Relaxed structures from a DFT study of Al(CH2CHCH2)(C2H5)2 adsorbed on Al-terminated NiAl(100)

They can include metastable forms and reference structures, such as a clean host or a free molecule. Learned potentials proposed many of the starting structures, and made any amorphous part.

A slab (Al49C7H15Ni36), relaxed in rev-vdW-DF2 with the first 48 atoms held:
107
Lattice="10.3862 0 0 -3.9947 9.5872 0 0 0 27.5" pbc="T T F"
Al 1.997 0.4 6
Al 5.992 1.198 6
Al -0.399 1.997 6
Al 3.595 2.796 6
Al 7.59 3.595 6
Al 1.198 4.394 6
Al 5.193 5.193 6
Al -1.198 5.992 6
Al 2.796 6.791 6
Al 6.791 7.59 6
Al 0.399 8.389 6
Al 4.394 9.188 6
Ni 0 0 7.44
Ni 3.995 0.799 7.44
Ni 7.989 1.598 7.44
Ni 1.598 2.397 7.44
Ni 5.593 3.196 7.44
Ni -0.799 3.995 7.44
Ni 3.196 4.794 7.44
Ni 7.19 5.593 7.44
Ni 0.799 6.392 7.44
Ni 4.794 7.19 7.44
Ni -1.598 7.989 7.44
Ni 2.397 8.788 7.44
Al 1.997 0.4 8.881
Al 5.992 1.198 8.881
Al -0.399 1.997 8.881
Al 3.595 2.796 8.881
Al 7.59 3.595 8.881
Al 1.198 4.394 8.881
Al 5.193 5.193 8.881
Al -1.198 5.992 8.881
Al 2.796 6.791 8.881
Al 6.791 7.59 8.881
Al 0.399 8.389 8.881
Al 4.394 9.188 8.881
Ni 0 0 10.321
Ni 3.995 0.799 10.321
Ni 7.989 1.598 10.321
Ni 1.598 2.397 10.321
Ni 5.593 3.196 10.321
Ni -0.799 3.995 10.321
Ni 3.196 4.794 10.321
Ni 7.19 5.593 10.321
Ni 0.799 6.392 10.321
Ni 4.794 7.19 10.321
Ni -1.598 7.989 10.321
Ni 2.397 8.788 10.321
Al 6.016 1.21 11.747
Al 3.634 2.813 11.733
Al 1.987 0.358 11.768
Al -0.382 1.992 11.767
Al 7.603 3.616 11.777
Al 1.189 4.404 11.764
Al 5.208 5.207 11.791
Al -1.211 5.995 11.795
Al 2.774 6.785 11.763
Al 6.782 7.58 11.791
Al 0.354 8.362 11.767
Al 4.391 9.2 11.76
Ni 4.022 0.823 13.136
Ni 1.712 2.38 13.138
Ni 8.018 1.668 13.247
Ni 5.654 3.224 13.241
Ni 3.215 4.79 13.204
Ni 4.77 7.212 13.25
Ni 2.309 8.771 13.175
Ni -0.826 4.022 13.279
Ni 7.203 5.594 13.301
Ni 0.723 6.373 13.319
Ni 6.397 9.516 13.318
Ni -1.7 7.907 13.367
Al -0.297 1.999 14.531
Al 4.298 9.232 14.514
Al 2.054 0.431 14.565
Al 5.977 1.181 14.556
Al 3.653 2.796 14.595
Al 1.237 4.33 14.554
Al 2.758 6.788 14.573
Al 0.351 8.429 14.59
Al 5.144 5.187 14.68
Al 7.588 3.559 14.764
Al -1.21 5.964 14.82
Al 6.674 7.562 14.83
H -2.776 8.664 16.741
C 7.817 3.51 16.767
C -1.284 5.692 16.825
H 9.465 0.252 16.89
C 6.707 8.037 16.906
H 8.756 2.933 16.957
H -0.342 5.133 17.04
Al 6.095 5.755 17.068
H 7.002 2.914 17.22
H -1.163 6.671 17.325
C 7.899 4.916 17.366
H 4.604 8.397 17.467
C 5.58 8.908 17.474
H 2.987 5.008 17.626
H 3.039 6.771 17.749
H 7.116 7.404 17.727
C 3.306 5.838 18.279
H 7.979 4.849 18.476
H 5.78 9.216 18.513
C 4.805 5.758 18.588
H 5.018 4.808 19.116
H 2.68 5.799 19.186
H 5.093 6.554 19.3

A slab (Al49C7H15Ni36), relaxed in rev-vdW-DF2 with the first 48 atoms held:
107
Lattice="10.3862 0 0 -3.9947 9.5872 0 0 0 27.5" pbc="T T F"
Al 1.997 0.4 6
Al 5.992 1.198 6
Al -0.399 1.997 6
Al 3.595 2.796 6
Al 7.59 3.595 6
Al 1.198 4.394 6
Al 5.193 5.193 6
Al -1.198 5.992 6
Al 2.796 6.791 6
Al 6.791 7.59 6
Al 0.399 8.389 6
Al 4.394 9.188 6
Ni 0 0 7.44
Ni 3.995 0.799 7.44
Ni 7.989 1.598 7.44
Ni 1.598 2.397 7.44
Ni 5.593 3.196 7.44
Ni -0.799 3.995 7.44
Ni 3.196 4.794 7.44
Ni 7.19 5.593 7.44
Ni 0.799 6.392 7.44
Ni 4.794 7.19 7.44
Ni -1.598 7.989 7.44
Ni 2.397 8.788 7.44
Al 1.997 0.4 8.881
Al 5.992 1.198 8.881
Al -0.399 1.997 8.881
Al 3.595 2.796 8.881
Al 7.59 3.595 8.881
Al 1.198 4.394 8.881
Al 5.193 5.193 8.881
Al -1.198 5.992 8.881
Al 2.796 6.791 8.881
Al 6.791 7.59 8.881
Al 0.399 8.389 8.881
Al 4.394 9.188 8.881
Ni 0 0 10.321
Ni 3.995 0.799 10.321
Ni 7.989 1.598 10.321
Ni 1.598 2.397 10.321
Ni 5.593 3.196 10.321
Ni -0.799 3.995 10.321
Ni 3.196 4.794 10.321
Ni 7.19 5.593 10.321
Ni 0.799 6.392 10.321
Ni 4.794 7.19 10.321
Ni -1.598 7.989 10.321
Ni 2.397 8.788 10.321
Al -1.238 5.975 11.732
Al 6.766 7.58 11.747
Al 2.044 0.424 11.765
Al 6.004 1.209 11.793
Al -0.376 2.004 11.765
Al 3.608 2.793 11.794
Al 7.573 3.581 11.79
Al 1.207 4.383 11.765
Al 5.177 5.174 11.777
Al 2.777 6.797 11.769
Al 0.411 8.428 11.771
Al 4.398 9.177 11.761
Ni 0.682 6.399 13.144
Ni -1.626 7.964 13.14
Ni 0.09 0.022 13.172
Ni -0.82 3.997 13.199
Ni 7.125 5.566 13.24
Ni 8.023 1.577 13.252
Ni 1.677 2.412 13.312
Ni 5.574 3.197 13.299
Ni 3.215 4.765 13.282
Ni 4.759 7.123 13.25
Ni 2.397 8.861 13.322
Ni 4.101 0.88 13.369
Al 2.69 6.787 14.534
Al 4.496 9.149 14.519
Al 2.047 0.36 14.59
Al -0.354 2.005 14.591
Al 1.153 4.447 14.564
Al -1.261 5.989 14.592
Al 6.803 7.61 14.554
Al 0.344 8.355 14.565
Al 7.636 3.602 14.671
Al 6.113 1.227 14.825
Al 3.605 2.824 14.82
Al 5.193 5.231 14.764
H 5.179 0.131 16.723
C 3.684 3.096 16.826
C 4.973 5.273 16.766
C 6.079 0.751 16.919
H 3.28 8.509 16.908
Al 6.676 2.984 17.048
H 2.746 3.66 17.042
H 4.034 5.847 16.961
H 5.79 5.869 17.216
H 3.559 2.118 17.327
H 8.187 0.353 17.444
C 4.894 3.866 17.36
C 3.205 9.451 17.478
H 5.657 1.359 17.753
H -1.508 4.956 17.97
H 8.92 2.42 18.236
C 8.026 3.005 18.511
H 4.826 3.928 18.472
H 3.02 9.167 18.526
C 8.434 4.45 18.845
H 7.571 5.058 19.162
H 7.6 2.516 19.407
H -1.207 4.499 19.656

A slab (Al49C7H15Ni36), relaxed in rev-vdW-DF2 with the first 48 atoms held:
107
Lattice="10.3862 0 0 -3.9947 9.5872 0 0 0 27.5" pbc="T T F"
Al 1.997 0.4 6
Al 5.992 1.198 6
Al -0.399 1.997 6
Al 3.595 2.796 6
Al 7.59 3.595 6
Al 1.198 4.394 6
Al 5.193 5.193 6
Al -1.198 5.992 6
Al 2.796 6.791 6
Al 6.791 7.59 6
Al 0.399 8.389 6
Al 4.394 9.188 6
Ni 0 0 7.44
Ni 3.995 0.799 7.44
Ni 7.989 1.598 7.44
Ni 1.598 2.397 7.44
Ni 5.593 3.196 7.44
Ni -0.799 3.995 7.44
Ni 3.196 4.794 7.44
Ni 7.19 5.593 7.44
Ni 0.799 6.392 7.44
Ni 4.794 7.19 7.44
Ni -1.598 7.989 7.44
Ni 2.397 8.788 7.44
Al 1.997 0.4 8.881
Al 5.992 1.198 8.881
Al -0.399 1.997 8.881
Al 3.595 2.796 8.881
Al 7.59 3.595 8.881
Al 1.198 4.394 8.881
Al 5.193 5.193 8.881
Al -1.198 5.992 8.881
Al 2.796 6.791 8.881
Al 6.791 7.59 8.881
Al 0.399 8.389 8.881
Al 4.394 9.188 8.881
Ni 0 0 10.321
Ni 3.995 0.799 10.321
Ni 7.989 1.598 10.321
Ni 1.598 2.397 10.321
Ni 5.593 3.196 10.321
Ni -0.799 3.995 10.321
Ni 3.196 4.794 10.321
Ni 7.19 5.593 10.321
Ni 0.799 6.392 10.321
Ni 4.794 7.19 10.321
Ni -1.598 7.989 10.321
Ni 2.397 8.788 10.321
Al 2.822 6.801 11.747
Al 0.439 8.405 11.732
Al 1.989 0.41 11.765
Al 6.009 1.213 11.79
Al -0.412 2 11.794
Al 3.571 2.79 11.765
Al 7.578 3.585 11.793
Al 1.151 4.369 11.766
Al 5.189 5.205 11.761
Al -1.21 5.953 11.771
Al 6.81 7.584 11.769
Al 4.41 9.207 11.777
Ni 0.827 6.416 13.14
Ni -1.481 7.981 13.144
Ni 4.015 0.797 13.198
Ni 3.106 4.771 13.172
Ni 2.462 8.814 13.239
Ni 10.366 0.029 13.282
Ni 8.008 1.597 13.299
Ni 1.519 2.381 13.312
Ni 5.559 3.217 13.251
Ni 7.19 5.52 13.323
Ni 4.828 7.258 13.25
Ni -0.906 3.913 13.369
Al 5.091 5.232 14.519
Al 6.897 7.594 14.535
Al 2.043 0.346 14.564
Al 3.549 2.789 14.591
Al 1.149 4.434 14.59
Al -1.143 6.026 14.566
Al 2.784 6.771 14.554
Al 0.462 8.392 14.591
Al 5.946 1.191 14.668
Al -0.41 1.97 14.82
Al 7.468 3.567 14.825
Al 4.394 9.15 14.764
H 8.402 4.66 16.724
C -0.491 1.699 16.826
C 4.613 9.108 16.766
C 7.5 4.041 16.921
H 6.307 5.873 16.911
H 0.446 1.135 17.044
Al 6.903 1.81 17.045
H 5.552 8.535 16.962
H 3.796 8.512 17.216
H -0.367 2.676 17.327
C 8.685 0.928 17.36
H 5.393 4.442 17.446
C 6.381 4.93 17.48
H 7.922 3.433 17.755
H 0.685 9.431 17.92
H 4.651 2.376 18.214
H 8.752 0.867 18.472
C 5.539 1.782 18.493
H 6.567 5.213 18.529
C 5.116 0.337 18.807
H 1.976 9.307 19.129
H 5.957 2.26 19.399
H 4.359 0.286 19.607

A slab (Al49C7H15Ni36), relaxed in rev-vdW-DF2 with the first 48 atoms held:
107
Lattice="10.3862 0 0 -3.9947 9.5872 0 0 0 27.5" pbc="T T F"
Al 1.997 0.4 6
Al 5.992 1.198 6
Al -0.399 1.997 6
Al 3.595 2.796 6
Al 7.59 3.595 6
Al 1.198 4.394 6
Al 5.193 5.193 6
Al -1.198 5.992 6
Al 2.796 6.791 6
Al 6.791 7.59 6
Al 0.399 8.389 6
Al 4.394 9.188 6
Ni 0 0 7.44
Ni 3.995 0.799 7.44
Ni 7.989 1.598 7.44
Ni 1.598 2.397 7.44
Ni 5.593 3.196 7.44
Ni -0.799 3.995 7.44
Ni 3.196 4.794 7.44
Ni 7.19 5.593 7.44
Ni 0.799 6.392 7.44
Ni 4.794 7.19 7.44
Ni -1.598 7.989 7.44
Ni 2.397 8.788 7.44
Al 1.997 0.4 8.881
Al 5.992 1.198 8.881
Al -0.399 1.997 8.881
Al 3.595 2.796 8.881
Al 7.59 3.595 8.881
Al 1.198 4.394 8.881
Al 5.193 5.193 8.881
Al -1.198 5.992 8.881
Al 2.796 6.791 8.881
Al 6.791 7.59 8.881
Al 0.399 8.389 8.881
Al 4.394 9.188 8.881
Ni 0 0 10.321
Ni 3.995 0.799 10.321
Ni 7.989 1.598 10.321
Ni 1.598 2.397 10.321
Ni 5.593 3.196 10.321
Ni -0.799 3.995 10.321
Ni 3.196 4.794 10.321
Ni 7.19 5.593 10.321
Ni 0.799 6.392 10.321
Ni 4.794 7.19 10.321
Ni -1.598 7.989 10.321
Ni 2.397 8.788 10.321
Al 5.99 1.193 11.73
Al -0.399 1.994 11.746
Al 7.59 3.596 11.748
Al 4.414 9.163 11.728
Al 2.013 0.422 11.778
Al 3.589 2.817 11.793
Al 1.225 4.427 11.76
Al 5.169 5.16 11.795
Al -1.2 6.031 11.778
Al 2.794 6.761 11.784
Al 6.785 7.592 11.779
Al 0.38 8.374 11.769
Ni 7.96 1.572 13.135
Ni -0.767 4.034 13.086
Ni 2.39 8.769 13.125
Ni 0.039 0.034 13.238
Ni 4.091 0.772 13.196
Ni 1.506 2.509 13.247
Ni 7.205 5.557 13.178
Ni 5.669 3.103 13.274
Ni 0.804 6.416 13.284
Ni 4.751 7.126 13.261
Ni -1.608 8.034 13.319
Ni 3.084 4.835 13.443
Al 3.616 2.749 14.538
Al 4.411 9.182 14.472
Al 2.024 0.514 14.579
Al -0.525 2.021 14.59
Al 7.661 3.589 14.624
Al 5.222 5.122 14.606
Al 6.76 7.562 14.588
Al 6.071 1.137 14.71
Al -1.237 6.014 14.676
Al 0.368 8.419 14.712
Al 1.082 4.425 14.785
Al 2.789 6.893 14.775
H 1.865 3.016 16.389
C 1.231 8.673 16.549
C 5.809 0.506 16.615
Al -1.042 4.269 16.627
C 2.291 7.559 16.634
C 1.13 3.692 16.876
H 5.076 1.206 17.055
H 1.836 6.687 17.119
H 6.715 0.555 17.247
H 0.48 2.895 17.302
H 3.158 7.85 17.256
H 0.47 8.531 17.34
H 2.759 4.899 17.68
C 1.83 4.425 18.026
C -1.644 4.186 18.52
H 7.676 4.476 18.491
H 1.206 5.205 18.486
H 8.382 2.025 18.63
H 2.101 3.712 18.822
H -1.137 4.97 19.109
C 8.897 2.818 19.196
H -0.431 2.519 19.286
H 8.482 2.811 20.217
